Computed values

Calculations on Bi$_2$NiLa (P4/nmm) with MS2 (remark: doubtful: it includes the strain energy of another functional's geometry) yield an E$_f$ of -0.60 eV/atom. With PET-MAD-S 1.6 (machine-learned potential), we obtain for VTiC (I$\bar{4}$2d) an E$_f$ of -0.67 eV/atom. With rVV10, we obtain for Sn2SiS3Se3 (P3m1) an E$_f$ of -0.33 eV/atom. Calculations on V$_3$TaC$_2$N$_2$ (P3m1) with rev-vdW-DF2 (remark: doubtful: it includes the strain energy of another functional's geometry) yield an E$_f$ of -0.70 eV/atom. As measured, Sc2S3 (Fddd) has a formation enthalpy of -1171.5 kJ/mol, or -2.4284 eV/atom (298 K). With PET-OMAD-S (machine-learned potential), we obtain for discandium trisulfide (Sc$_2$S$_3$) (C2/m) an E$_f$ of -1.99 eV/atom. Calculations on Mg$_6$SeO$_5$ (P31m) with BLYP yield an E$_f$ of -2.60 eV/atom. With DFT (PBEsol), we obtain for ZnRh$_3$W$_2$ (P4/mmm) an E$_f$ of -0.29 eV/atom. Calculations on CdPb$_4$Te$_2$Se$_3$ (Cm) with DFT (PBEsol) yield an E$_f$ of -0.43 eV/atom. With DFT (LDA), we obtain for Li2BaMg2Ga2 (R-3m) an E$_f$ of -0.25 eV/atom. With MACE-MPA-0 (machine-learned potential), we obtain for Hg$_7$Se$_6$Te (R3m) an E$_f$ of -0.21 eV/atom. With hybrid DFT (HSE06), we obtain for KCsTe (P4$_2$/mmc) an E$_f$ of -1.11 eV/atom. Calculations on WV$_3$Ta$_2$ (R$\bar{3}$m) with DFT (LDA) yield an E$_f$ of -0.12 eV/atom. With RPA@r²SCAN, we obtain for LiNi2Si (Fm-3m) an E$_f$ of -0.43 eV/atom. Calculations on NiCuP (F$\bar{4}$3m) with DFT (PBEsol) yield an E$_f$ of -0.29 eV/atom. With MACE-MPA-0 (machine-learned potential), we obtain for Mg$_3$Ba$_3$AsN$_2$H$_3$ (R3) an E$_f$ of -0.52 eV/atom. Calculations on Be$_2$GeSiAs$_4$ (I$\bar{4}$) with SevenNet-l3i5 (machine-learned potential) yield an E$_f$ of -0.21 eV/atom. Calculations on BaPd2Sb (R-3m) with LDA+SOC (remark: doubtful: it includes the strain energy of another functional's geometry) yield an E$_f$ of -0.72 eV/atom. With PET-OMat-S (machine-learned potential), we obtain for WTa$_3$N$_4$ (P$\bar{6}$m2) an E$_f$ of -0.97 eV/atom. With MS-B86bl, we obtain for In$_2$SbSe (P4/mmm) an E$_f$ of -0.21 eV/atom. Calculations on ordered K0.75Rb0.25F2 (Immm) with DFT (PBEsol) yield an E$_f$ of -1.71 eV/atom. With DFT (PBEsol), we obtain for La3Zn (P4/mmm) an E$_f$ of -0.14 eV/atom. With DFT (LDA), we obtain for Ca3Hf2O7 (I4/mmm) (remark: doubtful: it includes the strain energy of another functional's geometry) an E$_f$ of -3.54 eV/atom. With optB88-vdW, we obtain for Ni$_3$Se$_4$O$_2$ (R3) (remark: doubtful: it includes the strain energy of another functional's geometry) an E$_f$ of -0.32 eV/atom. Calculations on Pt$_2$ZrHfSe$_4$Te$_4$ (C2/m) with optB88-vdW (remark: doubtful: it includes the strain energy of another functional's geometry) yield an E$_f$ of -0.61 eV/atom.